1. PbSi6CGe6 (Cm): PET-OMAD-S (machine-learned potential) formation energy 0.18 eV per atom
2. MnFeAu4Pd3 (P-1), ordered P-1 structure with 100% unlike-atom pairs: r²SCAN formation energy -0.20 eV per atom
3. Mg5S2SeTe2 (C2/m): MACE-MPA-0 (machine-learned potential) formation energy -1.10 eV per atom
4. Ti3SiC (Pm-3m): DFT-LDA formation energy -0.66 eV per atom